Task: estimate the r2SCAN+rVV10 result for a C atom (in C4H10N; bonded to 2 H, N and C; one of 2 alike) of reacted SiH2(NEt2)2 (split into C4H12NSi (on O) and C4H10N (on Si)) on dried amorphous SiO2, with strained, exposed Si and 1.4 free OH per nm² (coverage 0.69 per nm²) (remark: one small patch, and a learned potential made the glass; the surface is metastable, as it has a lower form; other products may be lower).
Answer: bond length C-H 1.09 Å, bond length C-N 1.47 Å, bond length C-C 1.52 Å and height above the adsorbate-free surface's top heavy atom 1.0 Å